Computed values

According to r2SCAN+D3(BJ), CsHgIBr2 (P4/mmm) (remark: doubtful: it includes the strain energy of another functional's geometry) has an E_f of -1.29 eV per atom.

At the SevenNet-l3i5 (machine-learned potential) level, HfTi2GeO8 (Pmmm) shows an E_f of -2.75 eV per atom.

According to r2SCAN+D3(BJ), Cu2InAlSe4 (P-3m1) has an E_f of -0.43 eV per atom.

According to DFT-r2SCAN, HfZrN2 (C2/m) has an E_f of -2.00 eV per atom.

At the MACE-MPA-0 (machine-learned potential) level, CeYIr6B4 (P6/mmm) shows an E_f of -0.68 eV per atom.

At the PET-OMat-S (machine-learned potential) level, MnFeCo2 (P4/mmm) shows an E_f of -0.06 eV per atom.

At the RPBE level, Hf2ZrN2 (R3m) (remark: doubtful: it includes the strain energy of another functional's geometry) shows an E_f of -1.32 eV per atom.

At the DFT-PBE level, L10 MnNi (P4/mmm) shows an E_f of -0.04 eV per atom.